Calculated properties

Calculations on an O vacancy with added 2 H near the interface of SiO2 on Si(001) (model 3) (0.3 Å from interface 1 on the Si side) with HISS (remark: one site in one model; one charge is only metastable; the same calculation in HSE06 missed its lab check) yield a (+2/0) charge transition level above the Si VBM of -0.55 eV and a (+1/0) charge transition level above the Si VBM of -1.40 eV.
Calculations on H interstitial near the Si(001) interface with Si3N4 (z = 0.4 Å into a-Si3N4 (z = 0 at interface 1), nearest bonded atoms 1 N at q = +1 and 1 Si at q = -1) with TASK (remark: one site in one model; one charge is only metastable; its rebonding leaves an atom further out short of a bond; its depth differs with its charge; the same calculation in HSE06 missed its lab check) yield a (+1/0) charge transition level above the Si VBM of 1.17 eV.